Calculated properties

Calculations on Cu on Ru's site at the top of the slip by [001] on (110) in RuAl in Pm-3m with PBEsol on r2SCAN geometries (remark: not checked against measurements; the reference site may not be converged; the straight path's top, though a path that relaxes sideways is lower) yield a segregation energy at the site closest to the fault plane (negative = bound) of 0.065 eV and a minimum segregation energy among sites near the fault, negative if attractive of 0.016 eV.